According to HSEsol, NaThAgAs2 [P-3m1] has a total (electronic + ionic) dielectric constant of 20.8.